{"compound": "tetragonal NiCuAl2", "space_group": "P4/mmm, no. 123", "system": "(001) biaxial strain, ε = +1%", "method": "PBEsol", "density of states within about 0.2 eV of the Fermi level [states/eV per atom]": 0.253}
{"compound": "orthorhombic InSb", "space_group": "Pmmn, no. 59", "system": "(100) biaxial strain, ε = +0.5%", "method": "revPBE+D3(BJ)", "density of states within about 0.2 eV of the Fermi level [states/eV per atom]": 0.573, "mean Fermi velocity [10⁵ m/s]": 8.259, "energy relative to the unstrained cell [meV/atom]": 0.402, "mean in-plane stress, positive in tension [GPa]": 0.405}